r²SCAN with independent particles and HSE06's gap, where absorption reaches 1 per μm gives the barium magnesium phosphide BaMg$_2$P$_2$ (No. 164) (remark: by direct transitions alone, 0.71 eV above the indirect gap) a photon energy at which the absorption coefficient reaches 1 μm⁻¹ of 2.50 eV. isotropic Eliashberg theory in PBEsol predicts that Heusler Cu2ZrAl (Fm-3m) has a superconducting transition temperature from isotropic Eliashberg theory of 0.1 K. r²SCAN+rVV10 gives the potassium titanium hydride K$_2$TiH$_6$ (No. 189) a magnetic moment per atom of 0.0 Bohr magnetons per atom. r²SCAN+rVV10 predicts that LiAsTe$_2$ (No. 9) has a mass per unit volume of 5.22 g/cm³, an energy relative to competing phases of 25 meV atom⁻¹ and an energy of cohesion of 2.84 eV/atom. Boltzmann equation in PET-MAD, on a structure that the potential relaxed and DFT didn't predicts that the mercury platinum oxide Hg$_2$Pt$_3$O$_8$ (No. 194) (temperature: 300) has a wave-like tunneling fraction of κ$_L$ at 300 K from the Boltzmann transport equation with a machine learning potential of 8 %, a four-phonon scattering fraction for heat-carrying phonons at 300 K (BTE, MLIP) of 7 % and a mean free path above which phonons carry half of the heat at 300 K (Boltzmann transport, machine-learned potential) of 11.9 nm. r²SCAN+rVV10 gives Os2B3 (P63/mmc) a magnetic moment per atom of 0.0 Bohr magnetons per atom. PBEsol, harmonic predicts that the strontium rhodium germanide SrRh$_2$Ge$_2$ (No. 139) (element: Ge) has a Ge RMS thermal displacement per Cartesian direction at 298 K from PBEsol of 0.076 angstrom. r²SCAN, of the electrons alone, at long wavelengths gives Cs$_2$SiAs$_2$ (No. 72) a birefringence Δn of 0.524 and a refractive index of 2.367.